{"compound": "rutile SnO2", "space_group": "P42/mnm", "system": "Cr on Sn's site, charge -1, spin 3/2, about D2h symmetry, nucleus: Sn with 6 O at 2.04 to 2.09 Å, 3.68 Å from the atom with the most spin, mean of 4 alike", "method": "r2SCAN on HSE06 geometries", "remark": "the isotropic part lacks core polarization", "a_iso(¹¹⁹Sn) [MHz]": -28.9, "A_dip(¹¹⁹Sn) (A∥ = A_iso + 2A_dip) [MHz]": -1.09}